compound	space group	system	method	valence band maximum below the vacuum level [eV]
Ba₃GdInS₆ (05-54)	R-3c	terminated by S over S and S, from the bulk band edges	HSE06	5.6
Y7ScO12	C2/c	(110) surface, ending in YO2 over Y2O2, from the bulk band edges	HSE06	6.0